At the HISS level, a near-interface Si dangling bond with two O and one Si back-bonds at SiO2 on Si(110) (1.4 Å into the amorphous SiO2 from interface 1, total charge 0, reaction: Si-F + H2O → Si-OH + HF) (remark: one path at one site in one model; not checked against measurements) shows a ΔE_IS relative to a lone neutral passivated DB and H2O gas of -0.29 eV.

At the r2SCAN on HSE06 geometries level, the nitrogen-fluorine pair (N_O–F_O) in polar orthorhombic hafnium oxide (Pca21) (charge -1, spin 1/2, on the O site with 3 Hf at a mean 2.10 Å and the O site with 4 Hf at a mean 2.18 Å, about C1 symmetry, nucleus: Hf with 7 O at 2.06 to 2.25 Å, 3.15 Å from the atom with the most spin) (remark: hardly checked against measurements for such a metal; this charge is never the stable one; the electron may be partly the host's own; the orbital term is left out, and may be large; the isotropic part lacks core polarization) shows an A_iso(¹⁷⁷Hf) of -9.73 MHz and a dipolar ¹⁷⁷Hf hyperfine coupling constant T (A∥ = a_iso + 2T) of 7.45 MHz.

According to DD-PBE0 on HSE06 geometries, substitutional technetium on the gallium site in gallium nitride (charge +1, spin 1/2, about Cs symmetry, nucleus: Ga with 4 N at 1.92 to 2.01 Å, 3.12 Å from the atom with the most spin) has a ⁶⁹Ga quadrupole coupling constant of 23.0 MHz and a local spin population from Voronoi analysis of 0.012 electrons.

According to DFT-HSE06, Mn on Si's site in Si2N2O (Cmc21) (charge -2, spin 5/2, about C1 symmetry, nucleus: N with 2 Si at 1.64 Å and 1 Mn at 2.02 Å, 2.02 Å from the atom with the most spin) has an a_iso(¹⁴N) of 1.34 MHz, a ¹⁴N dipolar HFCC A_dip (A∥ = A_iso + 2A_dip) of 0.43 MHz, a ¹⁴N quadrupole coupling constant e²qQ/h of 1.29 MHz, an asymmetry parameter η of 0.74, a local spin population from Voronoi analysis of 0.070 electrons and a PAW-sphere s spin population of the atom of 0.002 electrons.

According to ωB97M-V/SMD//B3LYP-D4, the cleavage of the Si–N bond of the silicon nitride cluster model SiF3-NHSiH3 by H3PO4 in aqueous solution (+1 explicit H2O, [etchant] = 1 M, associative route) (remark: this method missed its lab check; ωB97M-V's Si-N barriers are far below those from measured etch rates) has a ΔG‡ component at 25 °C from the electronic energy in vacuum of 35.8 kJ/mol, a continuum solvation contribution to the Gibbs energy of activation at 25 °C of 31.6 kJ/mol, a contribution of the zero-point energy change to the free energy of activation at 25 °C of -12.5 kJ/mol, a thermal enthalpy contribution to ΔG‡ at 25 °C of 2.3 kJ/mol and a contribution of the entropy of activation to ΔG‡ at 25 °C (−TΔS‡) of -6.7 kJ/mol.

At the LAK on r2SCAN geometries level, an O atom (bonded to 2 In, 1 Ga and 1 Zn; 2.50 Å from the defect) at an O vacancy (charge +2; the missing O was bonded to 3 In and 1 Ga; nearest metals In at 2.4 Å, In at 2.5 Å, Ga at 2.6 Å, In at 2.8 Å and Zn at 3.4 Å) in amorphous In-Ga-Zn oxide (In:Ga:Zn = 5:1:6) (remark: such values missed their lab check; a learned potential made the glass) shows a ¹⁷O quadrupolar coupling constant C_Q of 2.35 MHz.

According to DD-PBE0 on HSE06 geometries, the copper-aluminum pair (Cu_Zn–Al_Zn) in zinc oxide (charge +1, spin 1/2, about Cs symmetry, nucleus: Zn with 4 O at 1.96 to 1.97 Å, 3.28 Å from the atom with the most spin, mean of 2 alike) has a C_Q(⁶⁷Zn) of 2.51 MHz and a local spin population from Voronoi analysis of -0.001 electrons.

According to rev-vdW-DF2, CH3CH2I* dissociation to CH2CH2I* + H* on N(CH3)2/Mo(110) with 4.5 N(CH3)2 species/nm² (1.12 nm² surface supercell) (remark: the layer rearranges into a higher form than its reference, and a lower one may exist; a lower path, on which other bonds change too, may exist; a reactant or product has no intact minimum) has a C–H distance in the transition state, breaking bond of 1.47 angstrom, a magnitude of the imaginary frequency at the transition state in the rigid-slab approximation of 1057 cm^-1, a Q_ads^TS (Bader, net) of -0.48 e and a zero-point energy contribution to the forward activation barrier of -0.15 eV.

According to r2SCAN on HSE06 geometries, an yttrium substitutional in cubic diamond (carbon) (charge 0, spin 1/2, about Cs symmetry, nucleus: C with 4 C at 1.51 to 1.54 Å, 3.6 Å from the atom with the most spin, mean of 2 alike) (remark: in a test radical the isotropic part was over 25% off the all-electron value) has an isotropic HFCC for ¹³C of 8.60 MHz and a b(¹³C) (where A∥ = a + 2b) of 1.27 MHz.

According to rev-vdW-DF2, the band of the umbrella of CH3 bonded to N (mixed with the antisymmetric deformation of CH3 bonded to Si; 2 modes per cell) at the reacting site before the step SiMe3* → SiMe2* + Me* (earlier: SiMe3(NMe2) dissociates at its bond to NMe2) on Ir(111) (clean) (1.0 nm² supercell) (remark: such values missed their lab check in r2SCAN+rVV10) has an intensity-weighted mean harmonic frequency of 1397 cm^-1.

According to DFT-r2SCAN, the phosphorus-nitrogen pair (P_Se–N_Se) in 2H-tungsten diselenide (2H polytype, at the measured lattice, charge 0, C1 symmetry, local vibrational mode: the 7th highest of 7, mostly of atoms other than the defect's N and P, in a phonon gap) has a fraction of the mode's kinetic energy on a W atom 1.99 Å from the defect's N atom of 0.23, a fraction of the mode's kinetic energy on a W atom 1.98 Å from the defect's N atom of 0.23 and a fraction of the mode's kinetic energy on a W atom 2.02 Å from the defect's N atom of 0.17.

At the RPBE//rev-vdW-DF2 level, the reaction H2* → 2 H* on Al-terminated Al3Ta(110) precovered with 15.8 Ta per nm² (1.4 nm² cell) (remark: not checked against measurements; an adsorbed state may be short-lived; it may split as it lands) shows an energy of reaction with all species adsorbed separately of -1.88 eV.